DFT results

Sc8GeAs5 [I-4, tetragonal], Nb_Sc (site 2 of 2), 1 in 16 | r²SCAN | density of states within about 0.4 eV of the Fermi energy: 0.761 states/eV per atom
Ge3Sn2Pb3 [Fmm2, orthorhombic] | LAK | density of states within about 0.4 eV of the Fermi energy: 0.144 states/eV per atom
Ti6N5 (titanium nitride) [C2/m, monoclinic] | HSE | density of states within about 0.4 eV of the Fermi energy: 0.329 states/eV per atom
Zr5Pb3O [P63/mcm], N substituting for O, 1 in 4 | GGA-PBEsol | density of states within about 0.4 eV of the Fermi energy: 0.561 states/eV per atom